Simulation summary

Within RPBE//r2SCAN+rVV10, the reaction Si(CH3COO)3* + CH3COOH(g) → Si(CH3COO)4* + H* (on O) at a top Si atom (originally bonded to 4 O) on amorphous SiO2 (1.4 free OH per nm²) (lateral cell area of 1.45 nm²) (remark: not checked against measurements; a state may be metastable; another Si also takes a fifth neighbour, which the equation doesn't show; one patch of a glass that a learned potential made; the site is in a strained three-membered ring; the surface is metastable, as it has a lower form) is found to have a ligand-uptake reaction energy of -0.19 eV.

a near-interface Hf-O bond (regular, non-defective) in the HfO2/GaAs(110) stack (1.8 Å into the amorphous HfO2 from interface 1, the upper (110) face of GaAs against HfO2, total charge 0, reaction: Hf-O + H2 → Hf-H + H-O) was studied in r2SCAN+rVV10 (remark: one path at one site in one model; the reactants have a lower arrangement; not checked against measurements), where its energy of the reaction-path starting point relative to the neutral site and H2 at infinite separation equals 0.39 eV.

The Hf–Ti complex (Hf(Al)–Ti(Al)) in w-aluminum nitride (net charge 0, spin quantum number 1, approx. C1 local symmetry) was studied in r2SCAN on HSE06 geometries, where its summed spin population Σρ(Al) equals 0.18 electrons, its summed spin population Σρ(Hf) equals 0.28 electrons, its summed spin population Σρ(N) equals 0.35 electrons and its summed spin population Σρ(Ti) equals 1.19 electrons.

The band of the Si-C stretch of CH3 bonded to Si (mixed with the rock of CH3 bonded to Si; the higher in wavenumber of 2 such; one mode per cell) at the reacting site after the step SiMe3* → SiMe2* + Me* (earlier: SiMe3(NMe2) dissociates at its bond to NMe2) on pristine Ru(0001) (lateral cell size 1.0 nm²) was studied in r2SCAN+rVV10 (remark: such values missed their lab check in r2SCAN+rVV10; the product may have lower forms), where its harmonic normal-mode frequency equals 659 cm⁻¹.

An O atom (bonded to 2 Ga and 2 Zn; to 2 Ga and 1 Zn without the defect; 1.59 Å from the defect) at an O vacancy (charge +2; the missing O was bonded to 3 Ga; nearest metals Ga at 1.8 Å, Ga at 1.8 Å, Ga at 2.3 Å, Zn at 3.3 Å and Zn at 3.4 Å) in amorphous Ga-Zn mixed oxide with a molar Ga-to-Zn ratio of 1:1 was studied in r²SCAN (remark: not checked against measurements; a learned potential made the glass; includes a lasting rearrangement of the glass; without the cell's charged background, about 0.2 eV higher per unit of positive charge; with the core hole its sign may differ), where its initial-state chemical shift of the O 1s binding energy from its mean in the defect-free film equals 0.84 eV and its change in the atom's initial-state O 1s binding energy on introducing the defect equals 0.66 eV.

CoH/CoSi2(110) with mixed Co/Si termination was studied in rev-vdW-DF2, where its shortest Co–Si bond length between adsorbate and surface equals 2.38 Å, its minimum Co-Co bond length between adsorbate and surface equals 2.65 Å and its internal Co-H bond length of the adsorbate equals 1.49 Å.

Within ωB97X-D3(BJ), gaseous RuH(acac)2 (acac: acetylacetonate) is found to have a permanent electric dipole moment (μ) of 0.69 D.

Within GGA-PBEsol, Pca2₁ ZrO2 with 6.25% La on cation sites, compensated by vacancies on 1.56% of O sites ((111)-oriented film at 0% epitaxial strain, biaxial, one Zr30La2O63 special quasirandom structure, uniform switching through the Pbcm phase, oxygen ions passing through the cation planes) (remark: the same calculation in r2SCAN+rVV10 missed its lab check; real films switch at far lower fields) is found to have an intrinsic coercive field for forward switching, from the steepest slope of the energy path of 15.2 MV/cm and an intrinsic coercive field from the maximum slope of the switching path, backward of 14.4 MV/cm.

Within HSE06 on r2SCAN+rVV10 geometries, AFE Pbca ZrO2 containing substitutional N (3.12% of anion sites) and compensating O vacancies (1.56% of O sites) (clamping: polar-phase (001) plane at -2% biaxial strain, orientation: lowest in energy for this phase, cell: Zr32O61N2) (remark: not checked against measurements) is found to have a calculated electronic band gap (counting any defect levels) of 4.56 eV.

Within BEEF-vdW on rev-vdW-DF2 geometries, an ordered monolayer of the carboxylic acid C9H18O2 (R-COOH → RCOO* + H*, R = octyl, H* on a surface anion) on bare (1-102)-oriented α-Al2O3 substrate (remark: this kind of calculation missed its lab check) is found to have a molecular surface concentration (2.74 or 4.11, whichever has the lower energy per molecule) of 4.11 molecules/nm².

Within r2SCAN+rVV10 on rescaled r2SCAN geometries, interstitial B (B(i)) in Zr (zirconium) (P6_3/mmc, no. 194) (energetically favored site, boron surrounded by 6 Zr, supplied by B2H6 decomposition giving off H2) (remark: the same calculation in r2SCAN missed its lab check on heats of solution) is found to have a dissolution energy neglecting zero-point vibrations of -0.57 eV and a solution energy including r2SCAN zero-point energy of -0.92 eV.

the reaction MoI4* → MoI3* + I* on Si-terminated tetragonal MoSi2(112) precovered with 16.9 Si per nm² (1.24 nm² cell) was studied in rev-vdW-DF2 (remark: this method missed its lab check on clean surfaces' barriers; the surface itself rearranges; the layer rearranges into a lower form than its reference; the layer has a lower arrangement that the search missed; counts from the reactant's rearranged layer), where its E_a from the adsorbed reactant equals 0.28 eV.

Within HSE, a Cr dopant on a Mg site (Cr(Mg)) in rocksalt magnesium oxide (charge +2, spin 1, about C2h symmetry, nucleus: O with 1 Cr at 1.92 Å and 5 Mg at 2.14 to 2.35 Å, 1.92 Å from the atom with the most spin, mean of 4 alike) is found to have a ¹⁷O A_iso of 0.84 MHz, an anisotropic ¹⁷O hyperfine coupling constant b (A∥ = a + 2b) of -3.87 MHz, a ¹⁷O nuclear quadrupole coupling e²Qq/h of -2.79 MHz, a nuclear quadrupole coupling asymmetry η of 0.68, a ∫(ρ↑ − ρ↓) dV over the atom's Voronoi cell of -0.008 electrons and a s contribution to the site's PAW-sphere spin magnetisation of -0.001 electrons.

the second transition state in the aqueous cleavage of the Si-O bond of Si(CH3)(OH)2-OSiH3 (a cluster model of a low-k organosilicate) by acid hydrolysis with H3O⁺ (1 further explicit water, etchant at 1 mol/L, associative path; at this point: Si-O breaks and H transfer) was studied in ωB97M-V/SMD//B3LYP-D4, where its Si–O(leaving group) Wiberg bond index equals 0.21, its IAO net charge q(Si) of the central atom equals 1.82 e and its IAO charge on the leaving O equals -0.84 e.

Within r2SCAN with HSE06 band edges, interstitial Mo in rhombohedral LaAlO3 (R-3c) (in the growth that favours it most, with chemical potentials relative to the elements of 0 eV for Mo) (remark: a lower state may be missing; not checked against measurements) is found to have a defect formation energy E^f for a mid-gap Fermi level of 8.48 eV.

The Ga–vacancy complex (Ga(Ge)–V(O)) in argutite (germanium dioxide) (q = 0, S = 1/2, approximate Cs symmetry) was studied in PBEsol on HSE06 geometries (remark: this charge is never the stable one), where its summed spin population Σρ(Ga) equals 0.07 electrons, its summed spin population Σρ(Ge) equals 0.45 electrons and its summed spin population Σρ(O) equals 0.47 electrons.